DFT results

the (201) twin grain boundary in MnP-structure NiSi was studied in DFT-r2SCAN (remark: not checked against measurements), where its work of separation equals 3.76 J/m².
An O atom (neighbours Ga at 1.85 Å (which has 4 O), Zn at 1.92 Å (4 O), Zn at 1.93 Å (4 O)) in amorphous indium gallium zinc oxide with an atomic ratio of In:Ga:Zn = 1:3:2 (pristine, quenched model 2, 1 eV broadening, energies calibrated against the measured ZnO peak) was studied in r2SCAN with a full core hole (remark: not checked against measurements; a learned potential made the glass), where its peak cross-section of the O K-edge absorption (1st of 2 peaks) equals 1.12 Mb and its peak cross-section of the O K-edge absorption (2nd of 2 peaks) equals 0.60 Mb.
A Ga atom (bonded to 4 O at 1.80 to 1.90 Å) (the lower in coupling of 2 such) in low-density amorphous InGaZnO<sub>4</sub> (5.53 g/cm³) (pristine, quenched model 1) was studied in DFT-r2SCAN (remark: such values missed their lab check; a learned potential made the glass), where its quadrupole coupling C_Q of ⁷¹Ga equals -22.5 MHz and its field-gradient asymmetry η equals 0.52.
Within rev-vdW-DF2, the band of the C-C stretch of CH bonded to two C and Hf (mixed with the bend of CH bonded to two C and Hf; the highest in wavenumber of 3 such; one mode per cell) at the reacting site after the step N-H* + Hf(MeCp)2Me(OMe) → N-Hf(MeCp)2(OMe)* + CH4 on β-Si<sub>3</sub>N<sub>4</sub>(0001) with NH<sub>2</sub> and NH coverages of 6.0 and 6.0 nm⁻² (slab model with a cell area of 1.5 nm²) (remark: such values missed their lab check in r2SCAN+rVV10; the product may have lower forms) is found to have a harmonic wavenumber of 1489 cm-1.
Within rev-vdW-DF2, the reaction CH<sub>3</sub>C(O)NCH<sub>2</sub>* + O* → CH<sub>3</sub>C(O)NCH* + OH* on the Cu(111) surface is found to have a C-H distance in the transition state (breaking bond) of 1.37 Å, a H-O distance in the transition state (forming bond) of 1.26 Å, a magnitude of the transition state's imaginary frequency (rigid slab) of 1458 cm-1, a net Bader charge on the adsorbate in the transition state of -1.37 e and a zero-point correction to the forward barrier of -0.16 eV.
the gas-phase dissociative electron attachment e⁻ + MoCl2(NMe2) → MoCl(NMe2)⁻ + Cl was studied in CCSD(T)//ωB97X-D3(BJ) (remark: not checked against measurements; a ground state's spin is unsure), where its thermochemical threshold energy at 0 K equals 3.21 eV.
Within transition-state theory on HSE06-D3(BJ)//r2SCAN+rVV10, the reaction H* + H* → H2(g) (recombinative desorption) at the two atoms of one dimer (Ge-H and Ge-H) on hydrogen-passivated germanium (001) surface with 2×1 periodicity (2.56 nm² simulation cell) (remark: r2SCAN+rVV10 missed its lab check on barriers) is found to have a log10 of the rate constant of crossing the barrier in s⁻¹ (300 °C) of -4.8, a log10 of the rate constant of crossing the barrier in s⁻¹ (400 °C) of -2.0 and a log10 of the rate constant of crossing the barrier in s⁻¹ (500 °C) of 0.0.
Within r2SCAN+rVV10, the reaction Ta-N + H2O → Ta-OH + H-N of one molecule with one Ta-N bond in amorphous-phase Ta<sub>3</sub>N<sub>5</sub> (molecular precursor state for attack at Ta bonded to 6 N, leaving N bonded to 3 Ta at 103° and 119° to the target bond, a single 2.06 Å bond selected for low TS energy) (remark: a learned potential made the glass; other bonds change too) is found to have a Bader charge of the attacked Ta of 2.60 e, a Bader charge of the leaving N of -1.58 e, a Bader charge of the molecule's O of -1.32 e and a Bader charge of the transferred H of 0.64 e.